According to ωB97X-D3(BJ), the gas-phase formation of YCl₂I and HCl from YCl₃ and HI by protonolysis has a first reactant's reacting Y–Cl bond length of 2.43 Å, a MBO of the reacting Y–Cl bond in reactant 1 of 1.02, a first reactant's Hirshfeld charge on yttrium of 0.87 e, a H–I interatomic distance for the bond undergoing reaction in the second reactant of 1.61 Å and a second-reactant Mayer bond order for the H–I bond that undergoes reaction of 0.99.